DD-r2SCAN gives Co at an interstitial site (Co_i) in baddeleyite-type hafnia (net spin 2 μB at charge +3 and 1 μB at charge +2) (remark: such values missed their lab check) a vertical optical emission energy, conduction band to defect, charge +3 before capture of 4.15 eV and a vertical absorption energy for exciting an electron from the defect at charge +2 to the conduction band of 5.98 eV.